Crystal	Space group	experiment	Functional	Computed band gap [eV]
FeSbTe	#14	-	r²SCAN	0.00
BN	F-43m	band gap 6.4 eV (zincblende, 300 K)	HSE	5.81
ZnBe15O16	P3m1	-	HSE	7.93
ZrNb2WO4(AsO4)4	#75	-	r2SCAN+rVV10	1.61
Ca6Ta7N14	#148	-	GGA-PBEsol	0.00
CuSbSe	Pnma	-	HSE	0.46
ZnAl2S4	#227	band gap 3.42 eV (spinel)	DD-RSH-CAM with spin-orbit coupling	3.87
SrAl2O(BO3)2	#167	-	HSE	6.42